PBEsol+DMFT predicts that InNiCoSb in No. 51 (+1.5% isotropic strain within the (100) plane) has a maximum PM-phase persistent d-shell moment of 0.556 μ_B, a maximum instantaneous local moment of a d shell of 1.461 μ_B and a mass enhancement factor of 1.925.

PBEsol+DMFT predicts that Fe2CoGe in F-43m (+2% uniaxial strain along [001]) has a maximum PM-phase persistent d-shell moment of 2.447 μ_B and a maximum instantaneous local moment of a d shell of 2.675 μ_B.